r²SCAN run on simple cubic germanium(001) [Pm-3m, no. 221], film 13.5 angstroms in thickness finished: DOS near E_F (about ±0.2 eV) = 0.564 states/eV per atom
LDA run on trigonal ordered In0.75Ga0.25Se0.75S0.25 [P3m1, no. 156] finished: computed widest band gap in the vicinity of the Fermi level = 0.253 eV, computed HOMO-LUMO energy gap ΔE_HL = 0.253 eV